crystal & space group & theory & result \\
\hline
C$_{24}$H$_{18}$Cl$_4$Mn$_2$N$_{12}$ & P$\bar{1}$, no. 2 & HSE06 & calculated smallest direct gap 2.49 eV \\
Cu$_2$Tl$_2$KF$_7$ & I4/mmm, no. 139 & HSE06 & calculated smallest direct gap 3.68 eV \\
VSrF$_5$ & P2$_1$/c, no. 14 & HSE06 & calculated smallest direct gap 3.59 eV \\
RbNaAl2Cl8 & R-3 & HSE06 & calculated smallest direct gap 6.94 eV; calculated band-gap energy (incl. SOC) 6.91 eV \\
HfSc$_2$Rb$_2$S$_6$ & C2/m, no. 12 & HSE06 & calculated smallest direct gap 3.23 eV; calculated band-gap energy (incl. SOC) 2.55 eV; calculated lowest direct bandgap including spin-orbit interaction 3.23 eV \\
CuCsBr$_2$Cl & I4/mmm, no. 139 & r2SCAN+rVV10 & calculated smallest direct gap 0.16 eV \\
NpYSr$_2$O$_6$ & P2$_1$/c, no. 14 & r²SCAN & calculated smallest direct gap 1.10 eV; calculated band-gap energy (incl. SOC) 0.93 eV \\
FeBiSr$_2$O$_6$ & I4/m, no. 87 & HSE06 & calculated smallest direct gap 1.83 eV; calculated band-gap energy (incl. SOC) 1.84 eV \\
C$_{24}$H$_{16}$Cd$_2$N$_{18}$ & P$\bar{1}$, no. 2 & HSE06 & calculated smallest direct gap 2.73 eV; calculated band-gap energy (incl. SOC) 2.70 eV \\
triclinic Sn$_2$P$_2$O$_7$ & - & HSE06 & calculated smallest direct gap 4.50 eV; calculated band-gap energy (incl. SOC) 4.43 eV; calculated lowest direct bandgap including spin-orbit interaction 4.48 eV \\
Ni$_2$Fe$_3$SbP$_6$O$_{24}$ & R3, no. 146 & r2SCAN+U & calculated smallest direct gap 2.95 eV; calculated band-gap energy (incl. SOC) 2.92 eV \\
Cs2ReCl5F & I4mm & HSE06 & calculated smallest direct gap 3.10 eV \\
WSrBa$_2$N$_4$ & Pmn2$_1$, no. 31 & r²SCAN & calculated smallest direct gap 1.91 eV; calculated band-gap energy (incl. SOC) 1.76 eV \\
Cs$_2$Po & Fm$\bar{3}$m, no. 225 & HSE06 & calculated smallest direct gap 2.61 eV; calculated band-gap energy (incl. SOC) 1.59 eV; calculated lowest direct bandgap including spin-orbit interaction 2.05 eV \\
CeYCl5 & P21/m & HSE06 & calculated smallest direct gap 1.42 eV \\
RbSbClF3 & P-1 & HSE06 & calculated smallest direct gap 5.36 eV; calculated band-gap energy (incl. SOC) 5.22 eV; calculated lowest direct bandgap including spin-orbit interaction 5.31 eV \\